According to DFT-HSE06, O vacancy with added H near the amorphous SiO₂/amorphous InGaZnO₄ interface (model 2) (a-InGaZnO₄ side of interface 1, d = 3.2 Å) (remark: one site in one model; the defect moves or rebonds away from this site; an unsure charge correction; a lower structure may be missing; the passivant doesn't stay bonded at the defect; includes a wider rearrangement of the stack; not checked against measurements) has a passivation reaction energy (negative if exothermic) exchanging atoms with H2 molecules (Fermi level at mid-gap of amorphous InGaZnO4) of -1.60 eV.
At the HISS level, H-containing P_Si complex near the interface of HfO₂/SiO₂ on Si₀.₇₅Ge₀.₂₅(001) coherently strained to Si (7.3 Å into the Si₀.₇₅Ge₀.₂₅ from interface 1, its upper (001) face against SiO₂) (remark: one site in one model; the passivant doesn't stay bonded at the defect; its depth differs with its charge; not checked against measurements) shows a passivation reaction energy (negative if exothermic) exchanging atoms with H2 molecules (Fermi level at mid-gap of Si0.75Ge0.25) of 1.29 eV.
At the DFT-r2SCAN level, C replacing O, plus added H, near the interface of an amorphous HfO₂ layer on amorphous InGaZn₄O₇ (a-InGaZn₄O₇ side of interface 1, d = 6.2 Å) (remark: one site in one model; includes a wider rearrangement of the stack; an unsure charge correction; not checked against measurements) shows a passivation reaction energy (negative if exothermic) exchanging atoms with H2 molecules (Fermi level at mid-gap of amorphous InGaZn4O7) of -1.22 eV.
According to DFT-r2SCAN, a (V_O + 2H) defect near the interface of HfO₂ with the Si(001) substrate (6.5 Å into the amorphous HfO₂ from interface 1, the upper (001) face of silicon against HfO₂) (remark: one site in one model; a lower structure may be missing; not checked against measurements) has a passivation reaction energy (negative if exothermic) exchanging atoms with H2 molecules (Fermi level at mid-gap of Si) of -0.89 eV.
According to HISS, Au on Si's site with added H near the interface of SiO2 on Si0.75Ge0.25(001) strained to Si (in the Si₀.₇₅Ge₀.₂₅, 3.6 Å away from interface 1) (remark: one site in one model; not checked against measurements) has a passivation reaction energy (negative if exothermic) exchanging atoms with H2 molecules (Fermi level at mid-gap of Si0.75Ge0.25) of 0.34 eV.
At the HISS level, the H-decorated V_O near the interface of HfO₂/SiO₂/Si(001), model 2 (0.0 Å into the silicon from its upper (001) interface with SiO₂ (interface 1)) (remark: one site in one model; not checked against measurements) shows a passivation reaction energy (negative if exothermic) exchanging atoms with H2 molecules (Fermi level at mid-gap of Si) of 0.45 eV.
At the HISS level, (V_O + H) near the interface of β-Ga₂O₃(2̄01) with overlying amorphous SiO₂ (depth 1.0 Å in β-Ga₂O₃ (from interface 1)) (remark: one site in one model; a nearby site is lower; a lower state of another sort isn't counted; the passivant doesn't stay bonded at the defect; includes a wider rearrangement of the stack; its depth differs with its charge; not checked against measurements) shows a passivation reaction energy (negative if exothermic) exchanging atoms with H2 molecules (Fermi level at mid-gap of β-Ga2O3) of -2.45 eV.
According to DFT-r2SCAN, C on Si's site with added H near the interface of nitrided SiO2 on the polar faces of 4H-SiC (3.2 Å into the 4H-SiC from interface 1, the Si face, (0001), of 4H-SiC against nitrided SiO2) (remark: one site in one model; the passivant doesn't stay bonded at the defect; not checked against measurements) has a passivation reaction energy (negative if exothermic) exchanging atoms with H2 molecules (Fermi level at mid-gap of 4H-SiC) of -0.58 eV.
At the DFT-HSE06 level, (V_O + H) near the interface of amorphous SiO₂ with overlying monoclinic HfO₂(001) (distance to interface 1 = 2.5 Å, in m-HfO₂) (remark: one site in one model; a nearby site is lower; a lower state of another sort isn't counted; not checked against measurements) shows a passivation reaction energy (negative if exothermic) exchanging atoms with H2 molecules (Fermi level at mid-gap of monoclinic HfO2) of -0.59 eV.
According to DFT-r2SCAN, near-interface C_O after H addition in a stack of amorphous Al₂O₃ on (001)-oriented bixbyite In₂O₃ (distance to interface 1: 6.2 Å, bixbyite In₂O₃ side) (remark: one site in one model; includes a wider rearrangement of the stack; an unsure charge correction; its depth differs with its charge; the passivant doesn't stay bonded at the defect; not checked against measurements) has a passivation reaction energy (negative if exothermic) exchanging atoms with H2 molecules (Fermi level at mid-gap of bixbyite In2O3) of -0.24 eV.
According to HISS, N replacing O, plus added H, near the interface of an amorphous Al₂O₃ layer on amorphous InGaZnO₄ (a-InGaZnO₄ side of interface 1, d = 2.5 Å) (remark: one site in one model; includes a wider rearrangement of the stack; the passivant doesn't stay bonded at the defect; an unsure charge correction; not checked against measurements) has a passivation reaction energy (negative if exothermic) exchanging atoms with H2 molecules (Fermi level at mid-gap of amorphous InGaZnO4) of -1.85 eV.
At the r2SCAN+rVV10 level, a V_O–2H complex near the a-SiO₂/monolayer MoS₂ interface (a-SiO₂ side of interface 1, d = 1.8 Å) (remark: one site in one model; not checked against measurements) shows a passivation reaction energy (negative if exothermic) exchanging atoms with H2 molecules (Fermi level at mid-gap of monolayer MoS2) of -1.76 eV.
At the HISS level, S on Si's site with added H near the interface of Si3N4 on Si(001) (3.3 Å into the Si from interface 1) (remark: one site in one model; not checked against measurements) shows a passivation reaction energy (negative if exothermic) exchanging atoms with H2 molecules (Fermi level at mid-gap of Si) of -0.09 eV.
According to DFT-HSE06, Sn on Ga's site with added H near the interface of amorphous Al2O3 on β-Ga2O3(-201) (0.5 Å into the β-Ga2O3 from interface 1) (remark: one site in one model; not checked against measurements) has a passivation reaction energy (negative if exothermic) exchanging atoms with H2 molecules (Fermi level at mid-gap of β-Ga2O3) of -1.04 eV.
At the DFT-r2SCAN level, V_O–H complex near the a-ZrO₂/a-Al₂O₃ interface (a-ZrO₂ side of interface 1, d = 5.4 Å) (remark: one site in one model; a lower structure may be missing; the passivant doesn't stay bonded at the defect; includes a wider rearrangement of the stack; not checked against measurements) shows a passivation reaction energy (negative if exothermic) exchanging atoms with H2 molecules (Fermi level at mid-gap of amorphous ZrO2) of -0.31 eV.